Simulation summary

compound & system & functional & remark & result \\
\hline
HCOOH adsorbed on the Mo(321) surface precovered with 5.4 × 10^14 I atoms/cm² & 1.11 nm² surface supercell & r2SCAN+rVV10//rev-vdW-DF2 & the same calculation in rev-vdW-DF2 missed its lab check on clean surfaces; the layer rearranges into a higher form than its reference, and a lower one may exist & adsorption energy E_ads (negative = bound) -0.81 eV; adsorption energy penalty vs. the clean surface (positive = weaker binding) 1.24 eV \\
RuCl4 adsorbed on Ru(0001) precovered with 5.9 CH3 per nm² & 1.02 nm² cell & r2SCAN+rVV10//rev-vdW-DF2 & the same calculation in rev-vdW-DF2 missed its lab check on clean surfaces; may be bound too weakly, as this method favours another spin & adsorption energy E_ads (negative = bound) -4.63 eV \\
N2 adsorbed on Al/Cu-terminated θ-CuAl2 (101) slab & - & RPBE//rev-vdW-DF2 & the same calculation in rev-vdW-DF2 missed its lab check & adsorption energy E_ads (negative = bound) 0.03 eV; formation energy relative to NH3(g) and H2(g) 1.64 eV \\